First-principles data

TaTiCN (space group P4/mmm, #123), substitutional Hf on the Ti site, 1 in every 8 substituted
functional: WC
near-Fermi-level density of states (DOS, window half-width ≈ 0.4 eV): 0.352 states/eV per atom

TiSi (space group Cmmm), In substituting for Si, under +0.8% of biaxial strain in the (010) plane, 1 in 16
functional: PBE
near-Fermi-level density of states (DOS, window half-width ≈ 0.4 eV): 0.609 states/eV per atom

BiSb$_{3}$ (space group R3m, #160), substitutional Ga on the Sb site (next to 6 Sb), 1 in every 21 substituted
functional: PBEsol
near-Fermi-level density of states (DOS, window half-width ≈ 0.4 eV): 0.285 states/eV per atom

TiMo3S4Se4 (space group Pmm2), neutral Se vacancy (next to 1 Mo and 2 Ti), 24-atom cell
functional: GFN1-xTB (tight binding)
remark: doubtful: it relaxed to a cell whose proportions differ from the given one's by over 8%
near-Fermi-level density of states (DOS, window half-width ≈ 0.4 eV): 0.501 states/eV per atom

LiSb (space group P4/mmm, #123), substitutional Ga on the Li site, 1 in every 16 substituted
functional: rev-vdW-DF2
remark: doubtful
near-Fermi-level density of states (DOS, window half-width ≈ 0.4 eV): 0.378 states/eV per atom

cubic perovskite SrTaO$_{3}$, neutral Ta vacancy, periodic cell with 40 atoms
functional: r2SCAN
remark: doubtful
near-Fermi-level density of states (DOS, window half-width ≈ 0.4 eV): 0.130 states/eV per atom

LiMoN$_{2}$ (space group Cm, #8), +2% biaxial strain in the (10-10) plane, indexed on the ordered cell
functional: AM05
remark: doubtful
near-Fermi-level density of states (DOS, window half-width ≈ 0.4 eV): 0.526 states/eV per atom

TiMo$_{3}$N$_{4}$ (space group P-6m2, #187), neutral Ti vacancy, +1.5% biaxial strain in the (0001) plane, 32-atom supercell
functional: PBE
near-Fermi-level density of states (DOS, window half-width ≈ 0.4 eV): 0.426 states/eV per atom

Pt5SbSi (space group P4/mmm), Ir substituting for Pt (11-fold site), 20% Ir
functional: PBE
near-Fermi-level density of states (DOS, window half-width ≈ 0.4 eV): 0.277 states/eV per atom

TiMoTe$_{4}$ (space group P-6m2, #187), substitutional Sb on the Te site (next to 3 Mo), Sb doping level: 25%
functional: LDA
near-Fermi-level density of states (DOS, window half-width ≈ 0.4 eV): 0.827 states/eV per atom

Ta$_{3}$Mo$_{2}$WN$_{6}$ (space group P3, #143)
functional: PBEsol
remark: doubtful: the average over energy may be far from the value at the Fermi level itself, and can even change the other way
near-Fermi-level density of states (DOS, window half-width ≈ 0.4 eV): 0.471 states/eV per atom

TiIr$_{2}$NbO$_{8}$ (space group Cmmm, #65), substitutional F on the O site (next to 2 Ir and 1 Ti), 1 in every 16 substituted
functional: r2SCAN
near-Fermi-level density of states (DOS, window half-width ≈ 0.4 eV): 0.216 states/eV per atom